First-principles data

MACE-MPA-0 (machine-learned potential) run on barium cobalt fluoride BaCoF6 (space group R-3m) finished: lowest optical-branch frequency at the BZ center (negative for an imaginary mode) = 72.04 cm⁻¹